Calculated properties

ZrAl3-type Pd3In, -0.5% biaxial strain in the (110) plane / r²SCAN / lattice parameter a 4.091 Å / unit cell dimension c 15.29 Å / crystal density 11.27 g cm⁻³ / average nearest-neighbour interatomic distance 2.794 Å / distance from indium to the closest atom in its first coordination shell 2.798 Å / maximum first-shell bond length around indium 2.908 Å
triclinic C16H30Si2 (space group P-1, No. 2), at 1 GPa / GGA-PBEsol / hole eff. mass (directional harmonic avg.) 2.724 m_e
tetragonal CoPtNi3Al3 (space group P4mm, No. 99) / r²SCAN / E_f -0.50 eV/atom
cubic Laves phase LaAl2 (space group Fd-3m) / SevenNet-l3i5 (machine-learned potential) / volume per atom 22.6 Å3/atom
tetragonal Hf5Os4Co (space group P4/mmm, No. 123), +1.5% biaxial strain in the (001) plane / GGA-PBEsol / electronic density of states near the Fermi level (within about 0.2 eV) 0.352 states/eV per atom / mean in-plane normal stress in the tension-positive convention 6.591 GPa
HfZrSn2S8 (space group C2/m), +2.4% biaxial strain in the (001) plane, other dimensions held / r²SCAN / elastic strain energy 8.726 meV per atom / mean in-plane normal stress in the tension-positive convention 2.420 GPa
monoclinic RbAlP (space group C2/m, No. 12) / r²SCAN / bulk modulus K 32 GPa
tetragonal YCoRuGe2 (space group I-4m2, No. 119) / GGA-PBEsol / electronic density of states near the Fermi level (within about 0.2 eV) 0.441 states/eV per atom